Calculated properties

| Crystal | Space group | Method | Remark | Formation enthalpy [eV/atom] | experimental value |
|---|---|---|---|---|---|
| HfBaN₂ | I-42d | DFT (PBEsol) | - | -1.41 | - |
| InGaBr6 | C2 | SCAN | doubtful: it includes the strain energy of another functional's geometry | -1.04 | - |
| VTaTi₂Ge₂ | P-4m2 | TPSS | doubtful: it includes the strain energy of another functional's geometry | -0.56 | - |
| Cs2MgH4 | I4/mmm | WC | - | -0.43 | - |
| SnIrSe | P2₁/c | hybrid DFT (HSE06) | - | -0.53 | - |
| AuNaH₂ | R-3m | DFT (r2SCAN) | - | -0.24 | - |
| CsCl-type RuSi | Pm-3m | PET-OMat-S (machine-learned potential) | - | -0.62 | RuSi (phase not stated): formation enthalpy -84.5 kJ/mol, or -0.438 eV/atom (298 K) |
| FeNa₂O₂ | P-3m1 | RPA@r²SCAN | not the ground state; doubtful: it includes the strain energy of another functional's geometry | -1.42 | - |
| HfGe | Fm-3m | RPA@r²SCAN | - | -0.57 | - |
| TiTa₂B₆ | P6/mmm | DFT (r2SCAN) | - | -0.86 | - |
| Hf₄C₃N | Cmmm | hybrid DFT (HSE06) | doubtful: it includes the strain energy of another functional's geometry | -1.31 | - |
| Mg2NF | R-3m | DFT (PBEsol) | - | -1.78 | - |
| AsGa₂Al₂N₅ | R3m | DFT (r2SCAN) | - | -0.59 | - |
| Cu₃ReV₄As₄ | I4mm | DFT (r2SCAN) | - | -0.25 | - |
| ordered CaI₁.₂₅Cl₀.₇₅ | Cm | r²SCAN+D3(BJ) | - | -2.35 | - |
| Ni₃Mo | P6₃/mmc | DFT (PBEsol) | - | -0.06 | - |
| Al₃PtZr₂ | P3m1 | vdW-DF-cx | doubtful: it includes the strain energy of another functional's geometry | -0.28 | - |
| VZrHf₂N₄ | P4mm | DFT (PBEsol) | not the ground state | -1.65 | - |
| MgCaGe₃ | Pmn2₁ | DFT (LDA) | doubtful: it includes the strain energy of another functional's geometry | -0.23 | - |
| Ni₂RhSc | P4/mmm | SevenNet-0 (machine-learned potential) | - | -0.52 | - |
| Mg4InSn | P4/mmm | vdW-DF2 | - | -0.08 | - |
| InNiSn | P42/mmc | DFT (PBEsol) | - | -0.08 | - |
| Ge2STe2Se | Cm | rVV10 | - | -0.08 | - |
| RbKZn2P2 | P-3m1 | revTPSS | - | -0.39 | - |
| WLi₂OF₅ | Cm | hybrid DFT (HSE06) | - | -2.69 | - |
| InAgS₂O₈ | C2/m | rSCAN | doubtful: it includes the strain energy of another functional's geometry | -1.48 | - |
| NbWTe4 | Cm | DFT (LDA) | - | -0.23 | - |
| Cd₂MgBeTe₂Se₂ | Cmm2 | DFT (r2SCAN) | - | -0.76 | - |
| TiHf₃CN₃ | Amm2 | hybrid DFT (HSE06) | - | -1.61 | - |
| CuPt₂Y | P4/mmm | N12 | - | -0.77 | - |
| PbCs₂ClI₅ | I4mm | DFT (PBEsol) | - | -1.10 | - |
| AuCsS | Cmcm | DFT (PBEsol) | - | -0.77 | - |